DFT results

[TM] monoclinic ordered Sn0.5Ge0.5Se [P21/c], nanosheet, 1 layer: IP = 4.64 eV
[HSE06 hybrid DFT] orthorhombic RhGeTe [Pbca], P on the Te site (PTe), 1 in 8 (remark: doubtful: it includes the strain energy of another functional's geometry): ΔE_sub = 1.29 eV
[BEEF-vdW] trigonal CoCuSnBi [P3m1], (11-20)-oriented surface, 4.1 Å film (remark: doubtful): density of states within about 0.2 eV of the Fermi energy = 0.557 states/eV per atom
[DFT (PBEsol)] tetragonal Ca2Ni4AlSi3 [P-4m2], neutral Si-on-Ni antisite defect (SiNi) (site 1 of 3), 30-atom cell, from the pure elements: E_f = 0.39 eV
[PBEsol+DMFT] CrB2 [R-3m], (11-20) surface, 4.3 Å film: long-time d-shell moment in the paramagnet (maximum over sites) = 0.540 μB, maximum instantaneous local moment of a d shell = 2.013 μB, quasiparticle mass renormalization = 1.448
[r2SCAN+rVV10] orthorhombic TlGaO2 [Ima2], neutral Ar interstitial defect (Ar_i), 32-atom cell, from the pure elements: E_f = 3.94 eV
[r2SCAN meta-GGA] tetragonal Ir4Zn5 [I4/mmm]: a-axis lattice constant = 7.976 Å, unit cell dimension c = 3.892 Å, crystallographic density Dx = 14.70 g cm⁻³, average nearest-neighbor distance = 2.637 Å, minimum atomic pair distance r_min = 2.637 Å
[SOGGA] monoclinic Sc5SnTe5 [C2/m] (remark: doubtful: it includes the strain energy of another functional's geometry): enthalpy of formation = -1.10 eV atom⁻¹
[MACE-MPA-0 (machine-learned potential)] Zn4Si3GeO12 [Cm]: enthalpy of formation = -2.22 eV atom⁻¹
[DFT (PBEsol)] monoclinic Au3Ag6In2 [C2/m]: bulk modulus B = 122 GPa
[DFT (PBEsol)] monoclinic In5Se6 [C2/m], Cd on the In site (CdIn) (site 2 of 3), 1 in 15: ΔE_sub = -0.08 eV
[DFT (PBEsol)] CaPb2Br6, Se on the Br site (SeBr) (next to 3 Pb) in a sheet, 1 in 18: conduction band minimum below the vacuum level = 6.32 eV